Simulation summary

## Hf3Ir2Au3 [P-62m]
DFT (r2SCAN) results
worst-axis ρ_0λ: 25.6 ×10⁻¹⁶ Ω m²

## La2RuAuC [P4/mmm, no. 123]
DFT (r2SCAN) results
worst-axis ρ_0λ: 19.1 ×10⁻¹⁶ Ω m²

## Mg3Hf2 [R-3m, no. 166]
DFT (r2SCAN) results
worst-axis ρ_0λ: 29.6 ×10⁻¹⁶ Ω m²

## SrIn3 [Pmmn, no. 59]
DFT (r2SCAN) results
worst-axis ρ_0λ: 82.5 ×10⁻¹⁶ Ω m²

## YZr2Al6 [P6/mmm]
DFT (r2SCAN) results
worst-axis ρ_0λ: 39.7 ×10⁻¹⁶ Ω m²

## Zr2Ir2Sn [P4/mbm, no. 127]
DFT (r2SCAN) results
worst-axis ρ_0λ: 38.1 ×10⁻¹⁶ Ω m²

## ZrTiTe4 [C2/m]
r2SCAN+rVV10 results
worst-axis ρ_0λ: 88.1 ×10⁻¹⁶ Ω m²

## K2LiMnP2 [Ibam, no. 72]
DFT (r2SCAN) results
worst-axis ρ_0λ: 346 ×10⁻¹⁶ Ω m²
spin polarization of the current: 100 %

## Sc3PtC4 [Immm]
DFT (r2SCAN) results
worst-axis ρ_0λ: 82.1 ×10⁻¹⁶ Ω m²

## ZrGaSi [Cmcm, no. 63]
DFT (r2SCAN) results
worst-axis ρ_0λ: 19.8 ×10⁻¹⁶ Ω m²

## La6NiZn5 [Immm, no. 71]
DFT (r2SCAN) results
worst-axis ρ_0λ: 24.5 ×10⁻¹⁶ Ω m²

## Th2Al [I4/mcm]
DFT (r2SCAN) results
worst-axis ρ_0λ: 17.8 ×10⁻¹⁶ Ω m²

## Fe2SnP [Pmmn]
DFT (r2SCAN) results
worst-axis ρ_0λ: 26.6 ×10⁻¹⁶ Ω m²

## Ca3Al5 [Cmcm]
DFT (r2SCAN) results
worst-axis ρ_0λ: 75.4 ×10⁻¹⁶ Ω m²

## Sr2Ca3Ge4 [P21/c, no. 14]
DFT (r2SCAN) results
worst-axis ρ_0λ: 68.2 ×10⁻¹⁶ Ω m²
spin polarization of the current: 1 %

## Sr2YPd4Sb3 [P-4m2]
DFT (r2SCAN) results
worst-axis ρ_0λ: 31.1 ×10⁻¹⁶ Ω m²